Formula & System & Theory & Remark & Energy of the proposed path's top above the adsorbed reactant [eV] \\
\hline
Cl loss from TaCl$_{5}$* to give TaCl$_{4}$* and Cl* on the Al-terminated (110) facet of Al$_{3}$Ta already carrying 17.2 Al adatoms per nm² & supercell area of 1.4 nm² & RPBE//rev-vdW-DF2 & an adsorbed state may be short-lived; no saddle was found on the path; the reactant is unbound in this method, so this means little & 0.40 \\